When cubic LiI (Fm-3m) (type: zinc blende) is calculated with the RPA on a second structure type (on r2SCAN's orbitals), the zinc-blende relative energy ΔEZB (RPA) is -11 meV atom⁻¹ and the absolute RPA energy difference from the zinc-blende structure is 11 meV atom⁻¹.